Simulation summary

At the scattering in proportion to the density of states in r2SCAN with spin-orbit coupling level, trigonal HfSeS (P3m1) (temperature: 600, doping: 21) shows an n-type Seebeck coefficient S (n = 10²¹ cm⁻³, T = 600 K, τ⁻¹ ∝ DOS) of -100 μV K⁻¹ and a thermoelectric power for 10²¹ holes/cm³ at 600 K assuming a relaxation time inversely proportional to the density of states of 36 μV K⁻¹. As measured, Bi2S3 (Pnma) has a smallest direct gap of 1.7 eV (electrodeposited film). According to HSE06 hybrid DFT, trigonal Bi2S3 (P-3m1) has a calculated smallest direct band-gap energy E_g,dir of 1.42 eV.